1. ordered Ge0.5SiSn0.5C [P3m1], neutral germanium vacancy (site 1 of 2), 48 atoms per supercell: DFT-PBE density of states within about 0.4 eV of the Fermi energy 0.108 states/eV per atom
2. ordered Ta0.5Nb0.5N [P-6m2], vanadium substitutional on tantalum, V doping level: 11.1%: DFT-PBEsol density of states within about 0.4 eV of the Fermi energy 0.207 states/eV per atom